Computed values

PBE0 predicts that N_B–V_B in h-BN (#194) (remark: the host may rearrange around N_B–v_B(-3); N_B–v_B(-3) may not be converged; v_B(-3) may not be converged; v_B can rearrange into a lower defect) has an E_bind for N_B⁰ + V_B³⁻ ⇌ (N_B–V_B)³⁻ (energy released on pairing) of 1.13 eV. HSE gives C_O in tetragonal YOF (#129) an ε(4+/2+) − E_v of 2.86 eV, an E_c − ε(4+/2+) of 3.77 eV, an ε(2+/+) − E_v of 3.08 eV, an E_c − ε(2+/+) of 3.56 eV, an ε(−/2−) − E_v of 3.98 eV and an E_c − ε(−/2−) of 2.66 eV. r²SCAN+U gives a random mixed crystal of Ca0.9Sr0.1Ni4O8 (#166) an average volume per atom of 12.0 Å^3/atom. r²SCAN predicts that V_Ga⁰ in rhombohedral Ga4ZnAs4S (#160) (Wyckoff position 3a at (0, 0, 0.4), Ga-rich limit) has a formation energy of the unrelaxed defect of 3.83 eV. r²SCAN with HSE06 band edges gives F_O in baddeleyite-type TiO2 (4e site (0.44, 0.18, 0.65)) (remark: further charges may be stable) an emission bandwidth at 300 K for hole capture by a center of charge 0 of 0.46 eV. r²SCAN+rVV10 predicts that monoclinic Ti2CrTe6 (#12) has an exfoliation energy (E_exf) of 21.4 meV/Å², an E_exfol/atom of 88 meV/atom, a N(E_F) of the monolayer of 0.18 per eV per atom, a monolayer work function of 5.17 eV and a M_tot (monolayer) of 2.7 μB per formula unit. r²SCAN predicts that the orthorhombic Nb2MgO4(110) surface (#57) (Nb2O-terminated, with 3 O beneath) has an average surface stress (f_xx + f_yy)/2 (positive in tension) of 3.1 N/m. HSE gives Al_Zr–Ta_Zr in monoclinic ZrO2 (#14) a total magnetization for charge state q = +1 of 1 μB, a total magnetization for charge state q = 0 of 0 μB and a total magnetization for charge state q = -1 of 1 μB.